Simulation summary

* single Cu atom on unsupported monolayer hexagonal BN with a one-ring, six-atom pore: RPBE on r2SCAN+rVV10 geometries (remark: the same calculation in r2SCAN+rVV10 missed its lab check) binding energy (at its deepest site, against the free atom, positive if bound) 3.34 eV, energy relative to an adatom on the pristine sheet (at its deepest site) -3.46 eV
* rutile TiO2 with 1 Sr for Ti and 2 interstitial H in 8 formula units, lowest arrangement found, stress-free, space group Cm, the ideal rutile cell's axes a ≤ b: PBEsol on r2SCAN+rVV10 geometries (remark: this method missed its lab check; the rutile cell is partly reconstructed) optical permittivity along a 5.49, optical permittivity along b 5.73, optical permittivity along c 6.07